Computed values

| Formula | System | Method | Remark | Result |
|---|---|---|---|---|
| substitutional Co on Al sites at the Σ3 (111)[1$\bar{1}$0] STGB in CsCl-structured RuAl | 3.24 solute atoms per nm² | LDA + Landauer transport | the same calculation in r2SCAN missed its lab check on pure metals' clean boundaries; what a magnetic solute adds depends strongly on the functional; the functionals differ on the solute's moment; may not be converged | RA_doped − RA_clean 0.4 fΩ m²; areal resistance 1.89 fΩ m²; ⟨R⟩, average electron reflection probability 72.3 %; Landauer conductance per unit cross-sectional area 0.3833 ×10¹⁵ S/m² |
| bcc Mo asymmetric Σ75 (3 $\bar{4}$ 0)/(2 $\bar{1}$1 10) GB, 52.2° misorientation, with interstitial S | site ranked 2 of 93 from the most stable by a learned potential, 0.67 solute atoms per nm² | PBEsol + Landauer transport | the same calculation in r2SCAN missed its lab check on pure metals' clean boundaries | RA_doped − RA_clean 0.022 fΩ m²; areal resistance 0.928 fΩ m²; mean probability of electron backscattering into the (3 $\bar{4}$ 0) grain for incidence from that grain 53.4 %; mean probability of electron backscattering into the (2 $\bar{1}$1 10) grain for incidence from that grain 52.7 %; Landauer conductance per unit cross-sectional area 0.5711 ×10¹⁵ S/m² |
| substitutional Cl on the Ni site at the Σ7(321)[$\bar{1}$11] symmetric tilt grain boundary in CsCl-type NiAl | 1.09 solute atoms per nm² | LAK + Landauer transport | the same calculation in r2SCAN missed its lab check on pure metals' clean boundaries; may not be converged | RA_doped − RA_clean 0.017 fΩ m²; areal resistance 0.808 fΩ m²; ⟨R⟩, average electron reflection probability 45.7 %; Landauer conductance per unit cross-sectional area 0.5659 ×10¹⁵ S/m² |
| phosphorus at a coherent Σ3 (111)[1$\bar{1}$0] twin boundary in face-centered cubic copper | substituting for Cu, 3.01 solute atoms per nm² | PBEsol + Landauer transport | the same calculation in r2SCAN missed its lab check on pure metals' clean boundaries; the solute hardly binds there; the solute's site lies off the boundary plane; may not be converged | RA_doped − RA_clean 0.198 fΩ m²; areal resistance 0.225 fΩ m²; ⟨R⟩, average electron reflection probability 20.0 %; Landauer conductance per unit cross-sectional area 0.8907 ×10¹⁵ S/m² |
| P solute at the bcc W Σ7 (321)[$\bar{1}$11] STGB | interstitial, 2.66 solute atoms per nm² | PBEsol + Landauer transport | the same calculation in r2SCAN missed its lab check on pure metals' clean boundaries; may not be converged | RA_doped − RA_clean 0.46 fΩ m²; areal resistance 1.56 fΩ m²; ⟨R⟩, average electron reflection probability 58.7 %; Landauer conductance per unit cross-sectional area 0.3769 ×10¹⁵ S/m² |
| O at the (11-21)[1-100] symmetric tilt grain boundary in hcp Ru | interstitial, 4.77 solute atoms per nm² | LAK + Landauer transport | the same calculation in r2SCAN missed its lab check on pure metals' clean boundaries; the solute changed the boundary's structure | RA_doped − RA_clean 0.337 fΩ m²; areal resistance 0.735 fΩ m²; ⟨R⟩, average electron reflection probability 53.6 %; Landauer conductance per unit cross-sectional area 0.7296 ×10¹⁵ S/m² |
| Cl at the Σ11 (113)[1-10] symmetric tilt grain boundary in fcc Ir | substituting for Ir, 2.72 solute atoms per nm² | PBEsol + Landauer transport | the same calculation in r2SCAN missed its lab check on pure metals' clean boundaries; may not be converged | RA_doped − RA_clean 0.158 fΩ m²; areal resistance 0.437 fΩ m²; ⟨R⟩, average electron reflection probability 47.2 %; Landauer conductance per unit cross-sectional area 1.082 ×10¹⁵ S/m² |
| Mn at the Σ11 (113)[1-10] symmetric tilt grain boundary in fcc Rh | substituting for Rh, 8.35 solute atoms per nm² | r²SCAN + Landauer transport | this method missed its lab check on pure metals' clean boundaries; what a magnetic solute adds depends strongly on the functional; may not be converged | RA_doped − RA_clean 0.318 fΩ m²; areal resistance 0.512 fΩ m²; ⟨R⟩, average electron reflection probability 54.7 %; Landauer conductance per unit cross-sectional area 1.067 ×10¹⁵ S/m² |
| Mo substituting for Si at the asymmetric 60° grain boundary (-9 3 4)/(-5 -1 20) in C11b MoSi2 | lowest arrangement found, 3.32 antisite atoms per nm² | PBEsol + Landauer transport | the same calculation in r2SCAN missed its lab check on pure metals' clean boundaries; includes any change in the boundary's own structure; sensitive to the cell, as the crystal has few channels | RA_doped − RA_clean 4.1 fΩ m² |
| interstitial B at the (131) twin boundary in C54 TiSi2 | 1.37 solute atoms per nm², with a the shortest axis and c the longest | LAK + Landauer transport | the same calculation in r2SCAN missed its lab check on pure metals' clean boundaries; may not be converged | RA_doped − RA_clean 0.050 fΩ m²; areal resistance 1.96 fΩ m²; ⟨R⟩, average electron reflection probability 55.2 %; Landauer conductance per unit cross-sectional area 0.2816 ×10¹⁵ S/m² |
| Ni substituting for Si at the asymmetric 104° grain boundary (2 -3 5)/(-1 0 -1) in MnP-type NiSi | lowest arrangement found, 1.58 antisite atoms per nm² | r²SCAN + Landauer transport | this method missed its lab check on pure metals' clean boundaries; includes any change in the boundary's own structure; may depend on the cell's size; may not be converged | RA_doped − RA_clean 0.004 fΩ m² |
| Mo on the Al site at the (101)[010] symmetric tilt grain boundary of θ-CuAl$_{2}$ | 1.08 solute atoms per nm² | LAK + Landauer transport | the same calculation in r2SCAN missed its lab check on pure metals' clean boundaries; a lower structure of the clean boundary exists; may not be converged | RA_doped − RA_clean 0.2 fΩ m²; areal resistance 0.877 fΩ m²; ⟨R⟩, average electron reflection probability 45.6 %; Landauer conductance per unit cross-sectional area 0.5204 ×10¹⁵ S/m² |
| fluorite CoSi$_{2}$ Σ11 (113)[1$\bar{1}$0] STGB containing Cl substituted for Co | 2.13 solute atoms per nm² | PBEsol + Landauer transport | the same calculation in r2SCAN missed its lab check on pure metals' clean boundaries; the solute changed the boundary's structure | RA_doped − RA_clean 0.97 fΩ m²; areal resistance 2.82 fΩ m²; ⟨R⟩, average electron reflection probability 69.5 %; Landauer conductance per unit cross-sectional area 0.2465 ×10¹⁵ S/m² |
| Mn_Al substitution at the Σ5 (210)[001] STGB in Cu3Au-type Al$_{3}$Sc | 2.68 solute atoms per nm² | PBEsol + Landauer transport | the same calculation in r2SCAN missed its lab check on pure metals' clean boundaries; what a magnetic solute adds depends strongly on the functional; may not be converged | RA_doped − RA_clean 0.79 fΩ m²; areal resistance 2.27 fΩ m²; ⟨R⟩, average electron reflection probability 56.8 %; Landauer conductance per unit cross-sectional area 0.2502 ×10¹⁵ S/m² |